We ran r2SCAN on Y₂MnIr₄Ge₃ [P-4m2, No. 115] and found that its minimum iridium–germanium bond distance d_min is 2.42 Å, its minimum manganese–iridium bond distance d_min is 2.49 Å and its minimum yttrium–germanium bond distance d_min is 3.15 Å.

When Y₆Rh₂In [Immm, No. 71] is calculated with r2SCAN, the Rh–Rh nearest-neighbor distance is 2.66 Å, the minimum yttrium–rhodium bond distance d_min is 2.73 Å and the minimum yttrium–indium bond distance d_min is 3.13 Å.

We ran r2SCAN on PtAlCrO6 [P42nm] and found that its minimum chromium–oxygen bond distance d_min is 1.88 Å, its minimum aluminum–oxygen bond distance d_min is 1.89 Å and its minimum platinum–oxygen bond distance d_min is 1.95 Å.

We ran r2SCAN on Sr2NiPt4Sn3 [P-4m2] and found that its minimum nickel–platinum bond distance d_min is 2.63 Å, its minimum platinum–tin bond distance d_min is 2.63 Å and its minimum strontium–platinum bond distance d_min is 3.45 Å.